Simulation summary

## Nb5Pd4P4 (space group #87), (110) face, a half layer of Pd termination above NbP
DFT (r2SCAN) results
E_vac − E_F: 4.10 eV

## V3Au2 (space group #139), (001) face, Au termination above V
DFT (r2SCAN) results
E_vac − E_F: 4.39 eV

## Zr2Pd2GaBi (space group #122), (001) face, 2 Pd termination above Zr
DFT (r2SCAN) results
E_vac − E_F: 3.81 eV

## La4GeAsSe2 (space group #10), (10-1) face, La2AsSe termination above La2GeSe
r2SCAN+rVV10 results
E_vac − E_F: 2.76 eV

## ZrFe6P4 (space group #187), (20-21) face, FeP termination above Fe
DFT (r2SCAN) results
E_vac − E_F: 4.30 eV

## LaCoIn5 (space group #123), (100) face, a half layer of In termination above LaCoIn2
DFT (r2SCAN) results
E_vac − E_F: 4.02 eV

## La2Co3NiP4 (space group #115), (001) face, La termination above P
DFT (r2SCAN) results
E_vac − E_F: 2.58 eV

## ScAg4 (space group I4/m), (101) surface, ending in Ag over Ag and Sc
DFT (r2SCAN) results
E_vac − E_F: 4.23 eV

## SrCuF6 (space group #166), (10-10) face, F termination above 2 F and SrCu
DFT (r2SCAN) results
E_vac − E_F: 8.94 eV

## ThCr2Si2-type BaRu2As2, (101) face, As termination above Ru
DFT (r2SCAN) results
E_vac − E_F: 4.18 eV

## Ba2Ir3PdSb4 (space group #115), (001) face, a half layer of Ba termination above Sb
DFT (r2SCAN) results
E_vac − E_F: 1.82 eV

## L12 Mn3Rh (space group Pm-3m), (100) surface, ending in 2 Mn over MnRh
DFT (r2SCAN) results
E_vac − E_F: 4.28 eV